DFT results

Calculations on triclinic F₂H₄K₃Sc in P1̄, No. 2 with DFT-LDA (remark: doubtful: it includes the strain energy of another functional's geometry) yield a mixing enthalpy with respect to C2/m K₃ScF₆ and C2/m K₃ScH₆ of -4.120 meV per atom.